First-principles data

HfPdNi2Ge2 (P4mm) ((001) in-plane biaxial strain of +3%) was studied in DFT-LDA, where its V/N equals 14.3 Å³ per atom.
RbCa2TaO5 (Immm) was studied in DFT (PBEsol), where its V/N equals 14.5 Å³ per atom.
B2 PdAl (Pm-3m) was studied in DFT (PBEsol), where its DOS within ~0.4 eV of EF equals 0.322 states/eV per atom.
Within DFT (PBEsol), Cd2ZnSTe2 (Imm2) is found to have a softest optical mode frequency at q = 0 (negative if unstable) of 32.67 cm⁻¹, an orientation-averaged phonon thermal conductivity at 300 K of 3.471 W m-1 K-1 and an average κL at 300 K (isotopically pure) of 3.526 W m-1 K-1.